A neutral N monovacancy in triclinic Mn10AlSi9N20 [P1] was studied in r2SCAN, where its total magnetic moment change ΔM upon vacancy formation equals 0.72 μ_B.
A neutral Zn monovacancy in orthorhombic NiPd5Zn2 [Pmmm] was studied in r2SCAN, where its total magnetic moment change ΔM upon vacancy formation equals 0.61 μ_B.
Within r2SCAN, a neutral Pt monovacancy in orthorhombic Y2PtGe [Amm2] is found to have a total magnetic moment change ΔM upon vacancy formation of 0.00 μ_B.
A neutral O monovacancy in rhombohedral Zn3Ga3O8 [R-3m] was studied in r2SCAN, where its total magnetic moment change ΔM upon vacancy formation equals -2.03 μ_B.
Within r2SCAN, a neutral Na monovacancy in orthorhombic NaBa2Y3Ag3Te9 [Cmcm] is found to have a total magnetic moment change ΔM upon vacancy formation of 0.00 μ_B.
Within r2SCAN+rVV10, a neutral S monovacancy in orthorhombic K3Sr16Sm5As2S22 [Immm] (remark: 4f moments left out) is found to have a total magnetic moment change ΔM upon vacancy formation of 1 μ_B.
Within r2SCAN, a neutral S monovacancy in spinel CdSc2S4 is found to have a total magnetic moment change ΔM upon vacancy formation of 0.00 μ_B.
Within r2SCAN+rVV10, a neutral Ca vacancy in CaAg2Te2 [P-3m1] is found to have a total magnetic moment change ΔM upon vacancy formation of 0.00 μ_B.
Within r2SCAN, a neutral Ca monovacancy in tetragonal CaPtAs [I41md] is found to have a total magnetic moment change ΔM upon vacancy formation of 0.00 μ_B.
Within r2SCAN+U, a neutral O monovacancy in monoclinic Ag2CoGeO4 [Pc] is found to have a total magnetic moment change ΔM upon vacancy formation of 0.00 μ_B.
Within r2SCAN, a neutral O monovacancy in hexagonal Ba13Ta16O48 [P-6m2] is found to have a total magnetic moment change ΔM upon vacancy formation of 0.49 μ_B.
Within r2SCAN+rVV10, a neutral vanadium monovacancy in orthorhombic V2SiS4 [Pnma] is found to have a total magnetic moment change ΔM upon vacancy formation of 3.39 μ_B.